## TiPtGe2 (Pmc21), (010) surface, 12.9 Å film
PBE results
average nearest-neighbor distance: 2.553 angstrom
height difference between the highest and lowest nuclei in the film: 11.27 angstrom
shortest interatomic contact: 2.474 angstrom